PET-OMAD-S (machine-learned potential) predicts that In2Ga3AlP6 (#8) has a polycrystalline shear modulus in the Voigt-Reuss-Hill approximation of 37.81 GPa, a Hill-averaged Young's modulus of 96.83 GPa, a Hill-averaged Poisson ratio of 0.280, a calculated Vickers hardness (empirical relation) of 5.710 GPa, a speed of sound (longitudinal, polycrystalline) of 5.478 km/s and a transverse sound velocity v_t of the polycrystalline aggregate of 3.026 km/s. SevenNet-l3i5 (machine-learned potential) gives In6AlN7 (#12) a polycrystalline shear modulus in the Voigt-Reuss-Hill approximation of 69.68 GPa, a Hill-averaged Young's modulus of 179.8 GPa, a Hill-averaged Poisson ratio of 0.290, a speed of sound (longitudinal, polycrystalline) of 5.521 km/s, a transverse sound velocity v_t of the polycrystalline aggregate of 3.003 km/s and a Debye temperature (elastic) of 429.8 K.